DFT results

Formula, System, Functional, Remark, Standard free energy change ΔG° at 25 °C [kJ/mol]
"aqueous conversion of [Zn(C3H4N2)(OH)(H2O)3]⁺ (trigonal bipyramidal, singlet, ligand bound by 1 ring N, protonated at ring N) to [Zn(C3H3N2)(H2O)5]⁺ (octahedral, singlet, ligand bound by 1 ring N)", "balanced by liquid water; ligand, in any protonation state: imidazole", ωB97M-V/SMD//B3LYP-D4 with no outer waters, not checked against measurements, 19.0
"aqueous conversion of [RuO(HO2)2(O2)(H2O)] (trigonal bipyramidal, triplet, ligand bound by 3 O, protonated at O ×2) to [RuO(HO2)2(O2)(H2O)2] (octahedral, triplet, ligand bound by 3 O, protonated at O ×2)", "balanced by liquid water; ligand, in any protonation state: peroxide", ωB97M-V/SMD//B3LYP-D4 with no outer waters, "not checked against measurements; a ligand is largely a radical, so the oxidation state is only formal", 8.6
"aqueous conversion of [Ti(C4H6NO4)(OH)3(H2O)] (octahedral, singlet, ligand bound by 1 amine N and 1 carboxyl O, protonated at carboxyl O) to [Ti(C4H5NO4)(OH)2(H2O)] (octahedral, singlet, ligand bound by 1 amine N and 2 carboxyl O)", "balanced by liquid water; ligand, in any protonation state: L-aspartate", ωB97M-V/SMD//B3LYP-D4 with 12 explicit outer waters and a learned potential's vibrations, not checked against measurements; unsure by about 10 kJ/mol, 6.0
"aqueous conversion of [B(C2H4NO2)(OH)2] (tetrahedral, singlet, ligand bound by 1 amine N and 1 carboxyl O) to [B(C2H5NO2)(OH)3] (tetrahedral, singlet, ligand bound by 1 carboxyl O, protonated at amine N)", "balanced by liquid water; ligand, in any protonation state: glycinate", ωB97M-V/SMD//B3LYP-D4 with no outer waters, not checked against measurements, 24.0
"aqueous conversion of [HfCl(OH)4(H2O)]⁻ (octahedral, singlet) to [HfCl(OH)4(H2O)2]⁻ (pentagonal bipyramidal, singlet)", liquid water as the balancing species, ωB97M-V/SMD//B3LYP-D4 with 12 explicit outer waters and a learned potential's vibrations, not checked against measurements; unsure by about 10 kJ/mol, 27.0
"the aqueous conversion of [Fe(C2H7NO)(H2O)4]²⁺ (octahedral, quintet, ligand bound by 1 alcohol OH and 1 amine N, protonated at coordinated alcohol O) to [Fe(C2H7NO)(H2O)5]²⁺ (octahedral, quintet, ligand bound by 1 alcohol OH, protonated at coordinated alcohol O)", "balanced by liquid water; ligand, in any protonation state: ethanolamine", PBE0-D3(BJ)/SMD//B3LYP-D4 with no outer waters, not checked against measurements, 20.6
"aqueous conversion of [Co(C2H4NO2)(H2O)4]⁺ (octahedral, quartet, ligand bound by 1 amine N and 1 carboxyl O) to [Co(C2H4NO2)(H2O)5]⁺ (octahedral, quartet, ligand bound by 1 carboxyl O)", "balanced by liquid water; ligand, in any protonation state: glycinate", PBE0-D3(BJ)/SMD//B3LYP-D4 with no outer waters, not checked against measurements, 40.3
"the aqueous conversion of [WO3(H3SiO4)]⁻ (tetrahedral, singlet, ligand bound by 1 O, protonated at O ×3) to [WO2(H3SiO4)(OH)2]⁻ (square pyramidal, singlet, ligand bound by 1 O, protonated at O ×3)", "balanced by liquid water; ligand, in any protonation state: silicate", ωB97M-V/SMD//B3LYP-D4 with 12 explicit outer waters and a learned potential's vibrations, not checked against measurements; unsure by about 10 kJ/mol, 19.0
"the aqueous conversion of [Ge(C4H3O6)(OH)3]²⁻ (trigonal bipyramidal, singlet, ligand bound by 1 alcohol O and 1 carboxyl O, protonated at alcohol O) to [Ge(C4H3O6)(OH)3(H2O)]²⁻ (octahedral, singlet, ligand bound by 1 alcohol O and 1 carboxyl O, protonated at alcohol O)", "balanced by liquid water; ligand, in any protonation state: L-tartrate", PBE0-D3(BJ)/SMD//B3LYP-D4 with no outer waters, not checked against measurements, 32.4
"aqueous conversion of [Ta(NH2O)(OH)4(H2O)] (distorted pentagonal bipyramidal, singlet, ligand bound by 1 O on N and 1 amine N) to [Ta(NH2OH)(OH)5] (octahedral, singlet, ligand bound by 1 O on N, protonated at amine N)", "balanced by liquid water; ligand, in any protonation state: hydroxylamine", ωB97M-V/SMD//B3LYP-D4 with no outer waters, not checked against measurements, 12.3
"aqueous conversion of [Pb(C2H3N3)(H2O)5]²⁺ (pentagonal pyramidal, singlet, ligand bound by 1 ring N, protonated at ring N) to [Pb(C2H3N3)(H2O)4]²⁺ (square pyramidal, singlet, ligand bound by 1 ring N, protonated at ring N)", "balanced by liquid water; ligand, in any protonation state: 1,2,4-triazole", ωB97M-V/SMD//B3LYP-D4 with 12 explicit outer waters and a learned potential's vibrations, not checked against measurements; unsure by about 10 kJ/mol, 9.0
"aqueous conversion of [Ba(NH3)(H2O)8]²⁺ (capped square antiprismatic, singlet) to [Ba(NH3)(H2O)7]²⁺ (square antiprismatic, singlet)", liquid water as the balancing species, PBE0-D3(BJ)/SMD//B3LYP-D4 with no outer waters, not checked against measurements, -12.2
"aqueous conversion of [Ta(C4H3O6)(OH)3]⁻ (distorted octahedral, singlet, ligand bound by 1 alcohol O and 2 carboxyl O, protonated at alcohol O) to [Ta(C4H4O6)(OH)4]⁻ (octahedral, singlet, ligand bound by 1 alcohol O and 1 carboxyl O, protonated at alcohol O and carboxyl O)", "balanced by liquid water; ligand, in any protonation state: L-tartrate", ωB97M-V/SMD//B3LYP-D4 with no outer waters, not checked against measurements, 19.4
"the aqueous conversion of [Y(C6H5O7)(H2O)5] (dodecahedral, singlet, ligand bound by 1 alcohol OH and 2 carboxyl O, protonated at coordinated alcohol O) to [Y(C6H5O7)(H2O)4] (capped trigonal prismatic, singlet, ligand bound by 1 alcohol OH and 2 carboxyl O, protonated at coordinated alcohol O)", "balanced by liquid water; ligand, in any protonation state: citrate", LC-ωPBE-D3(BJ)/SMD//B3LYP-D4 with no outer waters, not checked against measurements, 8.0
"aqueous conversion of [Ba(C5H7O2)(H2O)7]⁺ (distorted tricapped trigonal prismatic, singlet, ligand bound by 2 carbonyl O) to [Ba(C5H7O2)(H2O)6]⁺ (dodecahedral, singlet, ligand bound by 2 carbonyl O)", "balanced by liquid water; ligand, in any protonation state: acetylacetonate", ωB97M-V/SMD//B3LYP-D4 with no outer waters, not checked against measurements, -0.2
"the aqueous conversion of [Cu(HS)(H2O)4]⁺ (square pyramidal, doublet) to [Cu(HS)(H2O)5]⁺ (octahedral, doublet)", "balanced by liquid water; ligand, in any protonation state: sulfide", PBE0-D3(BJ)/SMD//B3LYP-D4 with no outer waters, not checked against measurements, 4.2
"aqueous conversion of [Cu(C5H7O2)(H2O)] (distorted T-shaped, singlet, ligand bound by 2 carbonyl O) to [Cu(C5H7O2)(H2O)2] (T-shaped, singlet, ligand bound by 1 C)", "balanced by liquid water; ligand, in any protonation state: acetylacetonate", ωB97M-V/SMD//B3LYP-D4 with no outer waters, not checked against measurements, 24.4
"the aqueous conversion of [Ru(C3H5O3)(H2O)4]²⁺ (octahedral, doublet, ligand bound by 1 alcohol OH and 1 carboxyl O, protonated at coordinated alcohol O) to [Ru(C3H5O3)(H2O)5]²⁺ (octahedral, doublet, ligand bound by 1 alcohol O, protonated at carboxyl O)", "balanced by liquid water; ligand, in any protonation state: L-lactate", PBE0-D3(BJ)/SMD//B3LYP-D4 with no outer waters, not checked against measurements, 8.6
"aqueous conversion of [Co(C6H5N3)(H2O)5]³⁺ (octahedral, singlet, ligand bound by 1 ring N, protonated at ring N) to [Co(C6H5N3)(H2O)5]³⁺ (octahedral, quintet, ligand bound by 1 ring N, protonated at ring N)", "ligand, in any protonation state: benzotriazole", ωB97M-V/SMD//B3LYP-D4 with 12 explicit outer waters and a learned potential's vibrations, not checked against measurements; unsure by about 10 kJ/mol, 52.0
"aqueous conversion of [Ti(C2H4NO2)2(OH)2] (distorted octahedral, singlet, ligand bound by 2 amine N and 2 carboxyl O) to [TiO(C2H4NO2)2] (square pyramidal, singlet, ligand bound by 2 amine N and 2 carboxyl O)", "balanced by liquid water; ligand, in any protonation state: glycinate", ωB97M-V/SMD//B3LYP-D4 with no outer waters, not checked against measurements, 24.9
"the aqueous conversion of [Ti(C3H6NO2)(OH)3(H2O)] (octahedral, singlet, ligand bound by 1 amine N and 1 carboxyl O) to [Ti(C3H7NO2)(OH)4] (trigonal bipyramidal, singlet, ligand bound by 1 carboxyl O, protonated at amine N)", "balanced by liquid water; ligand, in any protonation state: β-alaninate", ωB97M-V/SMD//B3LYP-D4 with 12 explicit outer waters and a learned potential's vibrations, not checked against measurements; unsure by about 10 kJ/mol, 11.0
"aqueous conversion of [Sn(H2PO4)(H2O)4]⁺ (roughly square pyramidal, singlet, ligand bound by 1 phosphoryl O, protonated at phosphoryl O ×2) to [Sn(H2PO4)(H2O)3]⁺ (seesaw, singlet, ligand bound by 1 phosphoryl O, protonated at phosphoryl O ×2)", "balanced by liquid water; ligand, in any protonation state: phosphate", r2SCAN-D4/SMD//B3LYP-D4 with no outer waters, not checked against measurements, -5.4
"aqueous conversion of [Nb(O2)2(OH)(H2O)3] (distorted dodecahedral, singlet, ligand bound by 4 O) to [Nb(HO2)(O2)(OH)2(H2O)] (pentagonal bipyramidal, singlet, ligand bound by 3 O and 1 OH, protonated at coordinated O)", "balanced by liquid water; ligand, in any protonation state: peroxide", ωB97M-V/SMD//B3LYP-D4 with no outer waters, not checked against measurements, 2.7
"aqueous conversion of [Zn(C4H2O4)(H2O)5] (octahedral, singlet, ligand bound by 1 carboxyl O) to [Zn(C4H2O4)(H2O)4] (trigonal bipyramidal, singlet, ligand bound by 1 carboxyl O)", "balanced by liquid water; ligand, in any protonation state: maleate", PBE0-D3(BJ)/SMD//B3LYP-D4 with no outer waters, not checked against measurements, 7.2